Computed values

monoclinic C4H8N2O3 (space group P2_1, No. 4) by DFT-LDA => reciprocal of the direction-averaged inverse hole effective mass 2.405 m_e